Calculated properties

BaZn$_{3}$V$_{2}$O$_{8}$(OH)$_{2}$ (space group R$\bar{3}$m), O monovacancy (v$_{O}$), site 18h at 0.16 0.84 0.56
functional: r²SCAN with HSE06 band edges
remark: further charges may be stable; By its imaginary polar vibration the perfect crystal would distort at 0 K, and these numbers are for the undistorted form
number of singly occupied orbitals in the +2 charge state: 0.00
number of singly occupied orbitals in the +1 charge state: 1

Mg$_{2}$Al$_{2}$S$_{5}$ (space group P$\bar{3}$m1), F incorporated on the S sublattice (F$_{S}$), site 2d at 1/3 2/3 0.81
functional: r²SCAN+rVV10 with HSE06 band edges
number of singly occupied orbitals in the +1 charge state: 0.00
number of singly occupied orbitals in the 0 charge state: 1
number of singly occupied orbitals in the -1 charge state: 0.00

Ge(SeO$_{3}$)$_{2}$ (space group Pa$\bar{3}$), Al incorporated on the Ge sublattice (Al$_{Ge}$)
functional: r²SCAN with HSE06 band edges
number of singly occupied orbitals in the +1 charge state: 0.00
number of singly occupied orbitals in the 0 charge state: 1
number of singly occupied orbitals in the -1 charge state: 0.00

weberite-type Ca$_{2}$Sb$_{2}$O$_{7}$, Sb monovacancy (V$_{Sb}$), site 4d at 0.25 0.25 0.75
functional: r²SCAN with HSE06 band edges
number of singly occupied orbitals in the -1 charge state: 0.00
number of singly occupied orbitals in the -2 charge state: 1
number of singly occupied orbitals in the -4 charge state: 1
number of singly occupied orbitals in the -5 charge state: 0.00

Ca$_{2}$TiSnSi$_{2}$O$_{10}$ (space group P$\bar{1}$), La incorporated on the Ca sublattice (La$_{Ca}$)
functional: r²SCAN with HSE06 band edges
remark: further charges may be stable
number of singly occupied orbitals in the +1 charge state: 0.00
number of singly occupied orbitals in the 0 charge state: 1

chernovite (YAsO$_{4}$), Y on the As site (Y$_{As}$)
functional: r²SCAN with HSE06 band edges
number of singly occupied orbitals in the -2 charge state: 0.00

t-ZrO$_{2}$, Li incorporated on the Zr sublattice (Li$_{Zr}$)
functional: r²SCAN with HSE06 band edges
number of singly occupied orbitals in the +2 charge state: 1
number of singly occupied orbitals in the -1 charge state: 0.00
number of singly occupied orbitals in the -3 charge state: 0.00

Mg3ZnO4 (space group Cm), interstitial O
functional: r²SCAN with HSE06 band edges
number of singly occupied orbitals in the +1 charge state: 1
number of singly occupied orbitals in the 0 charge state: 0.00
number of singly occupied orbitals in the -1 charge state: 1
number of singly occupied orbitals in the -2 charge state: 0.00

monoclinic Cu2SiS3 (space group Cc), Si on S's site, site 4a at 0.39 0.08 0.14
functional: r²SCAN with HSE06 band edges
remark: further charges may be stable
number of singly occupied orbitals in the -1 charge state: 1
number of singly occupied orbitals in the -2 charge state: 0.00

Er2Ge2O7 (space group P41212), Cl on O's site, site 8b at 0.06 0.66 0.18
functional: r²SCAN with HSE06 band edges
number of singly occupied orbitals in the +1 charge state: 0.00
number of singly occupied orbitals in the 0 charge state: 1
number of singly occupied orbitals in the -1 charge state: 0.00

ZnInGaO$_{4}$ (space group R3m), Se incorporated on the O sublattice (Se$_{O}$), site 3a at 0 0 0.36
functional: r²SCAN with HSE06 band edges
remark: further charges may be stable
number of singly occupied orbitals in the +4 charge state: 0.00
number of singly occupied orbitals in the +2 charge state: 0.00
number of singly occupied orbitals in the +1 charge state: 1
number of singly occupied orbitals in the 0 charge state: 0.00

AgCuZnSnTe$_{4}$ (space group I$\bar{4}$), Sb incorporated on the Sn sublattice (Sb$_{Sn}$)
functional: r²SCAN+rVV10 with HSE06 band edges
number of singly occupied orbitals in the +1 charge state: 0.00
number of singly occupied orbitals in the 0 charge state: 1